Calculated properties

compound  space group  system  theory  remark  result
Co at the Σ9 (114)[1-10] symmetric tilt grain boundary in fcc Rh  -  one solute atom per 1.23 nm²  PBEsol  only its sign in r2SCAN was checked against measurements; the fracture surfaces are metastable  Rice-Wang strengthening energy per solute atom (positive = strengthening, negative = embrittling), solute in its most stable site on either fracture surface -0.05 eV
calcium- and silicon-codoped wurtzite AlN, with 16.7% and 16.7% of cation sites occupied, respectively  -  fully relaxed Al32Ca8Si8N48 supercell, one special quasi-random structure  r²SCAN+rVV10  -  mean Bader charge on Al atoms 2.49 e; mean Bader charge on Ca atoms 1.43 e; mean Bader charge on Si atoms 3.12 e; mean Bader charge on N atoms -2.42 e
monoclinic HfO2  P21/c  interstitial F next to interstitial H, charge +1, C1 symmetry, local vibrational mode: the highest of 3, mainly a stretch of O-H  r2SCAN  the neighbours' giving way would lower it by roughly 2%  single-mode anharmonic fundamental ν01 3364 cm-1; anharmonic first-overtone frequency 6519 cm-1; anharmonic v = 0 → 1 transition wavenumber on deuteration (H → D) 2487 cm-1; frequency ratio r = ω_H/ωD including anharmonicity 1.353; relative anharmonic shift from the harmonic wavenumber -5.6 %
the reaction MoO2NCl* → MoO2Cl* + N* on Mo/N-terminated β-Mo2N(001)  -  -  harmonic transition-state theory on RPBE//rev-vdW-DF2  -  log10 of the rate constant of the forward reaction in s⁻¹ at 200 °C 5.1; log10 of the rate constant of the forward reaction in s⁻¹ at 300 °C 6.5; log10 of the rate constant of the forward reaction in s⁻¹ at 400 °C 7.5; log10 of the reverse rate constant in s⁻¹ at 300 °C, per site at unit coverages 3.7
Si44N62H26 supercell representing amorphous SiN:H with 20 at% H  -  one HF molecule, one amorphous cell, at its Si8N8 ring bottleneck, nearest atom 1.42 Å from the center in the gas-free matrix, minimum penetrant–matrix distance H–N 1.31 Å  transition-state theory on r²SCAN+rVV10  not checked against measurements; the glass is a bond-switching model; for the intact gas, which may also react with the glass; one of the path's saddles is unconfirmed, so the barrier may be too low; uncertain by an order of magnitude or more; a real film may be far more permeable  log10 of that cell's dilute-gas permeability in mol/(m s Pa) at 200 °C -17.6; log10 of that cell's dilute-gas permeability in mol/(m s Pa) at 400 °C -17.0
Br⁺ fragment ion production via e⁻ + AlFBr2 → AlFBr + Br⁺ + 2e⁻ in the gas phase  -  -  r²SCAN-D4//ωB97X-D3(BJ)  not checked against measurements  thermodynamic energy threshold E_thr at 0 K 15.99 eV
alpha-quartz SiO2  -  Hf_Si–O_i center, charge 0, atom: O with 1 O at 1.54 Å, 1 Si at 1.69 Å and 1 Hf at 2.14 Å, bonded to the defect's own O  r²SCAN ΔSCF  such values missed their lab check; less sure, as charge may have moved towards the hole  O 1s core-level shift relative to the perfect crystal 1.46 eV; final-state relaxation contribution to the O 1s BE shift from the perfect-lattice value -0.96 eV
gas-phase reaction HCl + Si(NH2)3 → H + SiCl(NH2)3  -  second reactant: a molecular model of a K centre, which is a threefold Si with an unpaired electron; surface modeled: silicon nitride  transition-state theory with Eckart tunneling on ωB97M-V//ωB97X-D3(BJ)  not checked against measurements  base-10 logarithm of the high-pressure-limit probability of reaction per collision at 100 °C -8.7; base-10 logarithm of the high-pressure-limit probability of reaction per collision at 200 °C -7.6; base-10 logarithm of the high-pressure-limit probability of reaction per collision at 300 °C -6.9; base-10 logarithm of the high-pressure-limit probability of reaction per collision at 400 °C -6.4
gaseous SiClI  -  name: chloroiodosilylene  ωB97X-D3(BJ)  -  vibrational wavenumber in the harmonic approximation (mode 1 out of 3, lowest first) 148 cm-1; vibrational wavenumber in the harmonic approximation (mode 2 out of 3, lowest first) 378 cm-1; vibrational wavenumber in the harmonic approximation (mode 3 out of 3, lowest first) 530 cm-1
low-density a-InGaZnO4 (ρ = 4.75 g/cm³)  -  In atom (bonded to 5 O; to 6 O without the defect; 2.33 Å from the defect) at an O vacancy holding two H (charge +2; as one H on metal and a hydroxyl; the missing O was bonded to 2 In and 1 Ga; nearest metals Ga at 1.7 Å, In at 2.0 Å, In at 2.3 Å, In at 3.6 Å and Zn at 4.6 Å)  LAK on r²SCAN geometries  such values missed their lab check, which had only other elements; a learned potential made the glass  quadrupole coupling constant C_Q of ¹¹⁵In 263 MHz
copper substituting for aluminum at the Σ5 (310)[001] symmetric tilt grain boundary in θ-CuAl2  -  areal concentration: one antisite defect in every 0.91 nm²  RPBE  not checked against measurements  lowest segregation energy, referenced to a substitutional site in bulk CuAl2 (negative values favour segregation) -0.52 eV
fluorine incorporated in place of oxygen in an amorphous In-Ga-O network (In-to-Ga ratio of 2 to 1)  -  site mean, EF set to the CBM, μ values = ½E(F2) and ½E(O2)  r2SCAN  a learned potential made the glass; not checked against measurements; some of its traps are shallow in r2SCAN, and may ionise in a larger cell  formation energy in charge state -1 1.41 eV
monoclinic CuAl  C2/m  Ru_Al, the 4i Al position whose shortest interatomic distance is 2.50 Å, to Cu, lattice parameter β = 125°  r2SCAN  not checked against measurements  relative formation energy of Ru (most stable site = 0) under extreme Cu-rich conditions, at which a native defect forms at no energy cost 2.48 eV; relative formation energy of Ru (most stable site = 0) under extreme Al-rich conditions, at which a native defect forms at no energy cost 3.38 eV; formation energy relative to the most stable Ru site, at the midpoint of the chemical potential range 2.93 eV
ZnSe  -  Al_i  r2SCAN  this charge state isn't settled  Q_Bader(Al), q = +3 2.30 e
the gas-phase dissociative electron attachment e⁻ + CHI → CI⁻ + H  -  -  B2GP-PLYP-D3(BJ)//ωB97X-D3(BJ)  not checked against measurements; a ground state's spin is unsure  thermodynamic energy threshold E_thr at 0 K 1.66 eV
β-Si3N4(0001) surface with OH and NH densities of 6.0 and 6.0 nm⁻², respectively  -  reaction O-H* + Hf(NO3)4 → O-Hf(NO3)3* + HNO3, 1.50 nm² surface unit cell, gas-phase pressure of 10 Pa  transition-state theory on HSE06-D3(BJ)//r²SCAN+rVV10  r2SCAN+rVV10 missed its lab check on sticking probabilities; the slab has a lower form  log kb (base 10, backward reaction, s⁻¹) at 250 °C 12.8; log10 of the reaction probability at 250 °C -1.5
loss of one H atom from adsorbed C2H4 to the surface, forming CH2CH* and H*, on Si-terminated WSi2(112) in the tetragonal phase  -  -  r²SCAN+rVV10//rev-vdW-DF2  the same calculation in rev-vdW-DF2 missed its lab check  Ea from the adsorbed reactant 1.31 eV; TS energy vs. gas-phase reactant -0.31 eV
one Sb atom on free-standing monolayer 1T-PtSe2 with one Se vacancy in the upper face  -  -  r²SCAN+rVV10  not checked against measurements; may not be converged  crossing barrier from the upper face to the lower face, with the landed adatom as initial state 3.40 eV; out-of-plane diffusion barrier across the sheet from the bottom side, from the landing site 1.23 eV
uncovered (110) face of molybdenum  -  C atom (bonded to 3 C) of intact adsorbed Pt(MeCp)Me3, areal coverage of 0.89 per square nanometer  PBEsol ΔSCF on r²SCAN+rVV10 geometries  not checked against measurements; partly dissociated, with a bond stretched by over 18%  core-level C 1s binding-energy shift (relative to C bonded to 3 C and Pt in gaseous Pt(MeCp)Me3, after adding the adsorbate-free surface's work function) -1.95 eV
anatase TiO2 with 5 Ti replaced by Hf in a supercell of 8 formula units  -  a single unstressed quasi-random cell  r²SCAN+rVV10  this method missed its lab check; these methods wrongly put other TiO2 phases below rutile  relative phase energy E − E(rutile) 13.6 meV per formula unit
interstitial H near the interface of SiO2 on the polar faces of Al0.25Ga0.75N  -  4.8 Å into the Al0.25Ga0.75N from interface 2, the N face, (000-1), of Al0.25Ga0.75N against SiO2, bonded to 1 N at charge +1, bonded to 2 Al + 1 Ga at charge -1  r2SCAN  one site in one model; the same calculation in HSE06 missed its lab check  ε(+1/-1) − E_VBM, Al0.25Ga0.75N 2.35 eV
Σ29 (423)[11-2] symmetric tilt grain boundary in rock-salt MgO  -  -  r2SCAN  not checked against measurements  EGB 2.413 J/m2; excess volume normalized by grain boundary area 0.61 angstrom
the gas-phase insertion BCl3 + SiF2 → BCl2SiClF2  -  -  r²SCAN-D4//ωB97X-D3(BJ)  the same calculation in ωB97M-V missed its lab check on activation energies  enthalpy of activation at 298 K (singlet pathway, from separated reactants) 0.5 kJ mol⁻¹
bare C54-TiSi2(001)  -  C atom (bonded to 3 H and In, and to Ti of the surface) of intact adsorbed InMe3, coverage 0.64 per nm²  r²SCAN+rVV10  the thin slab distorts; the surface is metastable, as it has a lower form; at best metastable, as a reacted form is lower  smallest bond length d(C–H) 1.09 angstrom; length of the longest carbon–hydrogen bond 1.11 angstrom; d_C-In 2.40 angstrom; C–Ti bond length to the surface 2.29 angstrom; perpendicular height above the outermost heavy atom of the adsorbate-free substrate 2.4 angstrom